Computed values

Crystal  Case  Theory  Remark  Result
model SiOCH: methylated a-SiO2, 2.8 Si-CH3 nm⁻², 1.4 OH nm⁻²  reaction O-[C3H9Si]* + NiCp2 → O-Ni(C5H5)* + [C3H9Si]C5H5 (NiCp2 = bis(cyclopentadienyl)nickel) at a full inhibitor layer of (dimethylamino)trimethylsilane (bound by SiMe3(NMe2) + H* → SiC3H9* + C2H7N; 0.7 per nm²), 1.45 nm² periodic slab model  HSE06-D3(BJ)//r²SCAN+rVV10  not checked against measurements; an unconfirmed saddle; its electronic state is in doubt; one patch of a glass that a learned potential made; the slab may have a lower form  transition-state energy (relative to the separated reactants) 2.34 eV; activation barrier (from the adsorbed state) 3.01 eV
clean (100) surface of copper  inhibitor layer of butanethiol (bound by BuSH → C4H9S* + ½ H2), 1.01 nm² periodic slab model  rev-vdW-DF2//r²SCAN+rVV10  r2SCAN+rVV10 missed its lab check on layers' densities and losses  saturation coverage (until sites run out or further molecules gain over 1.3 eV less than the first) 5.9 molecules per nm²
bare TiN(100)  reaction Ru(tmm)(CO)3 → Ru(tmm)(CO)2* + CO* (Ru(tmm)(CO)3 = tricarbonyl(trimethylenemethane)ruthenium) at a full inhibitor layer of 1-octanethiol (bound by OctSH → C8H17S* + ½ H2; 5.6 per nm²), 1.78 nm² cell, gas at 10 Pa  transition-state theory on rev-vdW-DF2//r²SCAN+rVV10  not checked against measurements; from a constrained structure, not a true saddle; the final products' energy is unknown; with estimated vibrations  log10 of the net rate per site in s⁻¹, ignoring competing reactions (150 °C) -82.0; log10 of the net rate per site in s⁻¹, ignoring competing reactions (250 °C) -66.8; log10 of the net rate per site in s⁻¹, ignoring competing reactions (350 °C) -56.4
clean (110) surface of tungsten  reaction Hf(NMe2)4 → C8H23HfN4* + H* (by C-H scission; Hf(NMe2)4 = tetrakis(dimethylamido)hafnium) at a full inhibitor layer of pentanenitrile (bound by BuCN → C5H8N* + ½ H2; 2.7 per nm²), less one molecule per cell,, 10 Pa gas pressure, 1.48 nm² cell  transition-state theory on rev-vdW-DF2//r²SCAN+rVV10  not checked against measurements; an unconfirmed saddle; other bonds change too; with estimated vibrations  log10 of the reverse rate constant in s⁻¹ (250 °C) 0.3
(2×1)-O/Mo(110) with 1/2 ML of O at 3-fold sites  reaction MoO2Cl2 → MoO2Cl* + Cl* at a full inhibitor layer of aniline (bound by aniline → C6H6N* + ½ H2; 3.9 per nm²), less one molecule per cell,, 10 Pa gas pressure, 1.82 nm² cell  transition-state theory on r²SCAN+rVV10  not checked against measurements; a higher saddle may lie on the way; the inhibitors move aside, over an unknown barrier; with estimated vibrations  log10 of the prefactor of the reaction from the adsorbed state in s⁻¹ (400 °C) 13.2; log10 of the rate constant of the reaction from the adsorbed state in s⁻¹ (400 °C) 0.7
amorphous HfO2 with 6.7 OH per nm²  reaction acetone → acetone* (bound by its C and its O), 1.19 nm² cell  rev-vdW-DF2//r²SCAN+rVV10  r2SCAN+rVV10 missed its lab check on barriers; one patch of a glass that a learned potential made  activation barrier (from the adsorbed state) 0.50 eV; transition-state energy (relative to the separated reactants) -0.39 eV
amorphous WO3 with 4.1 OH per nm² (a model of tungsten's native oxide), carrying the product of O-H* + Ru(acac)2(CO)2 → O-Ru(acac)(CO)2* + Hacac  H2 adsorbed, 1.46 nm² periodic slab model  r²SCAN+rVV10  not checked against measurements; one patch of a glass that a learned potential made; the precursor's own reaction is doubtful  molecular adsorption energy (negative if bound) -0.09 eV
amorphous MoO3 slab with a surface OH density of 4.1 per nm², modeling the native oxide on molybdenum  reaction [C2H3O2]* + MoCl5 → Cl* + [C2H3O2]MoCl4* at a full inhibitor layer of acetic acid (bound by AcOH + OH* → C2H3O2* + H2O; 4.1 per nm²), less one molecule per cell,, 10 Pa gas pressure, 1.46 nm² cell  transition-state theory on optB88-vdW//r²SCAN+rVV10  not checked against measurements; an unconfirmed saddle; one patch of a glass that a learned potential made; the reference layer relaxed to a lower form; with estimated vibrations  log10 of the rate constant of the reaction from the adsorbed state in s⁻¹ (400 °C) 2.7
Si(100)-2×1 fully covered by H–Si–Si–NH2 dimers with the same orientation along the row  reaction Mo(CO)6 → MoC6O6(NH2)* (in which the surface's Si-N bond parts, with what it took from the surface in brackets), 10 Pa gas pressure, 1.18 nm² cell  transition-state theory on ωB97M-V//r²SCAN+rVV10  r2SCAN+rVV10 missed its lab check on sticking probabilities; with estimated vibrations  log10 of the rate constant of the reaction from the adsorbed state in s⁻¹ (250 °C) -3.8
Ru(0001) + (2×2)-O_hcp at θ = 1/4  reaction Ru(EtCp)2 → C14H17Ru* + H* (by C-H scission, on the surface's metal atoms; Ru(EtCp)2 = bis(ethylcyclopentadienyl)ruthenium) at a full inhibitor layer of (dimethylamino)trimethylsilane (bound by SiMe3(NMe2) → SiC3H9* + C2H6N*; 1.1 per nm²), less one molecule per cell,, 10 Pa gas pressure, 1.76 nm² cell  transition-state theory on r²SCAN+rVV10  not checked against measurements; with estimated vibrations  Arrhenius activation energy of the reaction from the adsorbed state (250 °C) 0.45 eV; log10 of the prefactor of the reaction from the adsorbed state in s⁻¹ (250 °C) 13.1; log10 of the rate constant of the reaction from the adsorbed state in s⁻¹ (250 °C) 8.8; log10 of the reverse rate constant in s⁻¹ (250 °C) 10.6; log10 of the reaction probability per collision (250 °C) 0.0
bare noncrystalline Al2O3  tetrakis(dimethylamido)hafnium adsorbed on a full inhibitor layer of aniline (bound by aniline → C6H6N* + H*; 2.7 per nm²), less one molecule per cell,, 1.11 nm² periodic slab model  ωB97M-V//r²SCAN+rVV10  not checked against measurements; one patch of a glass that a learned potential made  molecular adsorption energy (negative if bound) -1.44 eV
uncovered cubic TaN(100) in a distorted form  reaction Mo(cht)(CO)3 → Mo(cht)(CO)2* + CO* (Mo(cht)(CO)3 = tricarbonyl(cycloheptatriene)molybdenum), 1.54 nm² periodic slab model  RPBE//r²SCAN+rVV10  r2SCAN+rVV10 missed its lab check on barriers; a structure isn't fully relaxed; its electronic state is in doubt; the ideal slab's distortion is peculiar to this cell  transition-state energy (relative to the separated reactants) 1.26 eV